DFT results

LAK run on B2 HoRh finished: lattice parameter along the a axis = 3.442 angstrom; vs experiment: a = 3.387 Å (CsCl type)
rVV10 run on Mo [Im-3m, #229] finished: bulk modulus B = 253 GPa; vs experiment: bulk modulus = 259.77 GPa (cubic, 298 K)
r2SCAN run on scheelite-type HfGeO4 finished: lattice parameter along the a axis = 4.854 angstrom, lattice parameter c = 10.520 angstrom; vs experiment: a = 4.85, c = 10.5 Å (scheelite)
HSE06, corrected for spin-orbit coupling run on PtSe2 [P-3m1, #164] (remark: it relaxed far from the starting structure) finished: calculated smallest direct band-gap energy Eg,dir = 1.72 eV